DFT results

the pre-reactive complex in the gas-phase reaction of MoCl5 with CH3CH(CH3)OH forming Mo(CH3CH(CH3)O)Cl4 and HCl (multiplicity = 2) was studied in r²SCAN-D4//ωB97X-D3(BJ) (remark: not checked against measurements), where its enthalpy minus the summed enthalpies of the isolated reactants, all at 298 K equals -74.2 kJ mol⁻¹. antipolar orthorhombic (Pbca) ZrO2 with Y on 12.5% of the cation sites and compensating vacancies on 3.12% of the O sites, with the dopants filling adjacent cation planes in turn, normal to the polar phase's a axis (variable-cell relaxation to zero stress, Zr28Y4O62 supercell) was studied in DFT-PBEsol (remark: not checked against measurements; the polar phase is strongly distorted), where its E − E_Pca2_1 equals -2.9 meV per formula unit. Within r²SCAN-D4/SMD//B3LYP-D4, the aqueous reaction Si(OH)3(CH3) + S(O)2(OH)(OOH) → Si(OH)3(OCH3) + H2SO4 (undissociated molecules at 1 mol/L in pure water, no explicit solvent) (remark: checked against only a few measurements) is found to have a free energy of reaction ΔGr (T = 25 °C) of -337.6 kJ mol⁻¹. The reaction O-MoCl3(OH)* + H2O → O-MoCl2(OH)2* + HCl (co-reactant's ligand exchange; following O-H* + MoCl5 → O-MoCl4* + HCl and then O-MoCl4* + H2O → O-MoCl3(OH)* + HCl; the grafted Mo is bonded to one O of the surface) on α-cristobalite SiO2(101) with 4.9 single silanols per nm² (1.63 nm² cell) was studied in transition-state theory on rev-vdW-DF2//r²SCAN+rVV10 (remark: r2SCAN+rVV10 missed its lab check on barriers; the products lie above the transition state), where its log10 of the gas-surface reaction rate in s⁻¹ per free site at a reactant gas pressure of 1 Torr and 200 °C equals 3.3, its log10 of the gas-surface reaction rate in s⁻¹ per free site at a reactant gas pressure of 1 Torr and 300 °C equals 3.0, its log10 of the gas-surface reaction rate in s⁻¹ per free site at a reactant gas pressure of 1 Torr and 400 °C equals 2.7, its log10 of the rate constant in s⁻¹ from the adsorbed state at 100 °C equals 2.5, its log10 of the rate constant in s⁻¹ from the adsorbed state at 200 °C equals 4.5 and its log10 of the rate constant in s⁻¹ from the adsorbed state at 300 °C equals 5.7. cyclo[CH(O)CHCHCHCH](ads) on Ru(0001) was studied in rev-vdW-DF2 (remark: this method missed its lab check), where its ΔEf (vs. H2O(g), CH4(g), H2(g)) equals 4.41 eV. A top Sc atom (originally bonded to 5 F) carrying 1 py (py = pyridine) on (100) ScF3 at the fivefold site (periodic surface cell, 1.62 nm² in area) was studied in r²SCAN+rVV10, where its Bader charge on Sc equals 2.26 e, its total ligand charge from Bader analysis equals 0.13 e, its displacement of the Sc atom away from the surface equals 0.08 Å, its shortest Sc–surface bond length equals 2.00 Å and its number of remaining Sc–surface bonds equals 5. Within ωB97M-V//ωB97X-D3(BJ), gaseous Cr(CO)6 (name: hexacarbonylchromium) is found to have a Cr 3d character of the orbital vacated on vertical ionization of 68 %, an O 2p character of the orbital vacated on vertical ionization of 19 %, a C 2p character of the orbital vacated on vertical ionization of 11 % and an RMS radius of the vertically ionized orbital of 1.7 Å. An O atom (bonded to 1 In, 1 Ga and 1 Zn; 2.95 Å from the defect) at an O vacancy holding two H (charge 0; as two H on metals; the missing O was bonded to 2 In, 1 Ga and 1 Zn; nearest metals In at 2.0 Å, Ga at 2.3 Å, In at 2.5 Å, Zn at 2.5 Å and Zn at 3.4 Å) in amorphous InGaZnO4 with a low mass density of 4.75 g cm⁻³ was studied in LAK on r²SCAN geometries (remark: such values missed their lab check; a learned potential made the glass), where its ¹⁷O quadrupolar coupling constant C_Q equals 4.64 MHz. Al(iPr-amd)I adsorbed on Al/Co-terminated CoAl(110) (iPr-amd: N,N'-diisopropylacetamidinate) was studied in rev-vdW-DF2 (remark: this method missed its lab check; a bond is so stretched that an adsorbate may be little more than its pieces; some starts fell apart, so it may be short-lived), where its formation energy w.r.t. Al(s) + CH4(g) + NH3(g) + HI(g) + H2(g) equals 1.50 eV. Al on Hf's site in a stack of amorphous HfO2 between W(110) electrodes with 6.2 more O per nm² (9.3 Å from the electrode's outer plane at interface 2, in the amorphous HfO2, at a site bonded to 7 O, 8.8×10¹³ per cm²) was studied in DFT-HSE06 (remark: one site in one model), where its charge state q(EF = EF,electrode) equals -1 e, its change in the electrode's Bader electron count caused by the defect equals -0.38, its d_min of the Al atom (bond to O) equals 1.77 Å and its net Bader charge of the Al atom equals 2.56 e. Within PBEsol ΔSCF on r²SCAN+rVV10 geometries, a Cl atom (in Cl2HSi; bonded to Si; one of 2 alike) of reacted SiHCl3 (split into Cl2HSi (on Ni) and Cl (on Al and Ni)) on bare NiAl (110) substrate (1.08 nm⁻² coverage) (remark: not checked against measurements; other products may be lower) is found to have a Cl 2p3/2 CLS vs. Si-bonded Cl in gas-phase SiHCl3 (WF of the adsorbate-free surface added) of -2.63 eV. Substitutional Fe on the Al site in alpha-Al2O3 (R-3c, No. 167) (total spin moment of 3 μB in the +2 charge state and 2 μB in the +1 charge state) was studied in DFT-HSE06 (remark: such values missed their lab check), where its energy released on relaxing charge state +2 from the equilibrium geometry of charge state +1 to its own equals 0.84 eV, its S (q = +2, from the q = +1 geometry) equals 10, its effective harmonic phonon energy of the q = +2 potential energy curve in the +2/+1 configuration coordinate diagram equals 70 meV, its energy released on relaxing charge state +1 from the equilibrium geometry of charge state +2 to its own equals 0.90 eV, its S (q = +1, from the q = +2 geometry) equals 10 and its effective harmonic phonon energy of the q = +1 potential energy curve in the +2/+1 configuration coordinate diagram equals 74 meV. Within a collision-limit estimate on ωB97M-V//PBE0-D3(BJ), the gas-phase reaction AlBr3(PMe3) → AlBr3 + PMe3 (remark: not checked against measurements) is found to have a maximum possible log10 k∞ at 200 °C, k∞ in s⁻¹ of 2.0, a maximum possible log10 k∞ at 300 °C, k∞ in s⁻¹ of 5.0 and a maximum possible log10 k∞ at 400 °C, k∞ in s⁻¹ of 7.0. An O atom (in C5H9O2; bonded to C, and to Hf of the surface; one of 2 alike) of reacted tBuCOOH (split into C5H9O2 (on Hf) and H (on O)) on hydroxylated monoclinic HfO2(-111), with 2.3 terminal OH and 2.3 bridging OH per nm² (coverage 0.76 per nm²) was studied in r²SCAN ΔSCF on r²SCAN+rVV10 geometries (remark: not checked against measurements; other products may be lower), where its core-level O 1s binding-energy shift (relative to O bonded to C in gaseous tBuCOOH) equals -0.74 eV, its initial-state part of the O 1s shift (relative to O bonded to C in gaseous tBuCOOH) equals 0.94 eV and its final-state (screening) part of the O 1s shift (relative to O bonded to C in gaseous tBuCOOH) equals -1.68 eV. An O atom (bonded to 2 In, 1 Ga and 1 Zn; 3.58 Å from the defect) at interstitial H (charge +1; as a hydroxyl; nearest metals In at 2.6 Å, In at 2.8 Å, In at 2.8 Å, In at 3.0 Å and Ga at 3.1 Å) in amorphous mixed oxide of indium, gallium and zinc in the atomic proportions 2:1:1 was studied in HSE06 on r²SCAN geometries (remark: such values missed their lab check; a learned potential made the glass), where its ¹⁷O quadrupolar coupling constant C_Q equals 5.07 MHz. Within r²SCAN+rVV10, wurtzite GaN with Li on 12.5% of the cation sites and Ta on 12.5% of the cation sites (stress-free, one quasi-random Ga36Li6Ta6N48 cell) is found to have a mass density ρ of 6.419 g/cm^3, an effective polar phonon frequency normal to the c axis of 495 cm⁻¹ and an ω_eff,∥ of the polar phonons (∥ c) of 315 cm⁻¹.